[DFT-PBEsol] AlNb₄C₂ (Cmcm, no. 63), germanium substituting for aluminum (Ge_Al), 1 of 4 replaced (remark: doubtful: it relaxed to a cell whose proportions differ from the given one's by over 8%): density of electronic states g(E) within roughly 0.4 eV on either side of the Fermi level = 0.423 states/eV per atom
[DFT (r2SCAN)] HfZr3Sb2P2 (P3m1): density of electronic states g(E) within roughly 0.4 eV on either side of the Fermi level = 0.286 states/eV per atom
[AM05] Au₂Nb (Cmmm, no. 65): density of electronic states g(E) within roughly 0.4 eV on either side of the Fermi level = 0.375 states/eV per atom
[hybrid DFT (HSE06)] Au3GaAl2 (P21/m), neutral Al interstitial, 24-atom cell: density of electronic states g(E) within roughly 0.4 eV on either side of the Fermi level = 0.188 states/eV per atom